DFT results

formula; symmetry; system; theory; surface energy γ [J/m^2]
Nb2Mo3Si2N8; P-6m2; (0001) surface; r2SCAN; 0.01